| Formula | Space group | System | Method | Minimum Si–Se interatomic distance in charge state 0 [Å] | Displacement of Si from the lattice site in charge state 0 [Å] |
|---|---|---|---|---|---|
| MgZnSe2 | P-4m2 | Si on Zn's site, an ordered alloy | HSE | 2.39 | 1.60 |